Within r²SCAN+rVV10, SrYCuTe3 in Pnma is found to have a Bader volume averaged over Sr sites of 20.4 Å³, a Bader volume averaged over Y sites of 16.0 Å³, a Bader volume averaged over Cu sites of 16.2 Å³ and a Bader volume averaged over Te sites of 41.3 Å³.
orthorhombic C$_{2}$H$_{2}$Cl$_{2}$Cu$_{2}$N$_{3}$ in Pnna, No. 52 was studied in r²SCAN+rVV10, where its Bader volume averaged over Cu sites equals 13.1 Å³, its Bader volume averaged over C sites equals 8.1 Å³, its Bader volume averaged over N sites equals 11.8 Å³, its Bader volume averaged over H sites equals 5.5 Å³ and its Bader volume averaged over Cl sites equals 26.4 Å³.
triclinic C$_{15}$H$_{18}$INO in P$\bar{1}$, No. 2 was studied in r²SCAN+rVV10, where its Bader volume averaged over C sites equals 9.0 Å³, its Bader volume averaged over H sites equals 6.7 Å³, its Bader volume averaged over O sites equals 17.8 Å³, its Bader volume averaged over N sites equals 11.5 Å³ and its Bader volume averaged over I sites equals 44.3 Å³.
triclinic C$_{30}$H$_{35}$N$_{3}$O$_{4}$ in P1, No. 1 was studied in r²SCAN+rVV10, where its Bader volume averaged over C sites equals 9.2 Å³, its Bader volume averaged over H sites equals 6.3 Å³, its Bader volume averaged over O sites equals 14.6 Å³ and its Bader volume averaged over N sites equals 13.0 Å³.
rhombohedral SrNi$_{2}$Zn in R3m, No. 160 was studied in r2SCAN, where its Bader volume averaged over Sr sites equals 21.0 Å³, its Bader volume averaged over Ni sites equals 19.1 Å³ and its Bader volume averaged over Zn sites equals 18.0 Å³.
monoclinic Sn$_{3}$MoF$_{9}$ in Cc, No. 9 was studied in r²SCAN+U, where its Bader volume averaged over Sn sites equals 25.7 Å³, its Bader volume averaged over Mo sites equals 13.0 Å³ and its Bader volume averaged over F sites equals 15.3 Å³.
Within r2SCAN, orthorhombic SrAu$_{4}$Al in Cmcm, No. 63 is found to have a Bader volume averaged over Sr sites of 17.2 Å³, a Bader volume averaged over Au sites of 24.7 Å³ and a Bader volume averaged over Al sites of 7.2 Å³.
Within r2SCAN, monoclinic Sr$_{3}$MoO$_{6}$ in P2$_{1}$/c, No. 14 is found to have a Bader volume averaged over Sr sites of 16.6 Å³, a Bader volume averaged over Mo sites of 8.4 Å³ and a Bader volume averaged over O sites of 14.8 Å³.
Hf2ZrMn in Cmcm was studied in r2SCAN, where its Bader volume averaged over Hf sites equals 20.9 Å³, its Bader volume averaged over Zr sites equals 19.0 Å³ and its Bader volume averaged over Mn sites equals 21.7 Å³.
orthorhombic SrMgSi$_{2}$ in Pnma, No. 62 was studied in r2SCAN, where its Bader volume averaged over Sr sites equals 19.8 Å³, its Bader volume averaged over Mg sites equals 7.4 Å³ and its Bader volume averaged over Si sites equals 31.8 Å³.
orthorhombic ErPt$_{3}$Al$_{5}$ in Pnma, No. 62 was studied in r2SCAN, where its Bader volume averaged over Er sites equals 16.2 Å³, its Bader volume averaged over Pt sites equals 34.1 Å³ and its Bader volume averaged over Al sites equals 6.7 Å³.
Within r²SCAN+U, Np2O4F in C2/m is found to have a Bader volume averaged over Np sites of 15.1 Å³, a Bader volume averaged over O sites of 12.5 Å³ and a Bader volume averaged over F sites of 14.8 Å³.
monoclinic Fe$_{3}$Pd$_{2}$Pt$_{2}$ in C2/m, No. 12 was studied in r2SCAN, where its Bader volume averaged over Fe sites equals 10.6 Å³, its Bader volume averaged over Pd sites equals 14.9 Å³ and its Bader volume averaged over Pt sites equals 18.4 Å³.
Within r2SCAN, tetragonal Cs$_{4}$Pb$_{3}$F$_{10}$ in I4/mmm, No. 139 is found to have a Bader volume averaged over Cs sites of 37.8 Å³, a Bader volume averaged over Pb sites of 20.8 Å³ and a Bader volume averaged over F sites of 18.0 Å³.
Within r²SCAN+rVV10, monoclinic C$_{3}$H$_{6}$N$_{10}$O in P2$_{1}$/c, No. 14 is found to have a Bader volume averaged over C sites of 5.2 Å³, a Bader volume averaged over H sites of 2.6 Å³, a Bader volume averaged over O sites of 15.0 Å³ and a Bader volume averaged over N sites of 14.3 Å³.
Within r2SCAN, cubic Mn$_{5}$GaS$_{8}$ in F$\bar{4}$3m, No. 216 is found to have a Bader volume averaged over Mn sites of 10.9 Å³, a Bader volume averaged over Ga sites of 13.4 Å³ and a Bader volume averaged over S sites of 24.5 Å³.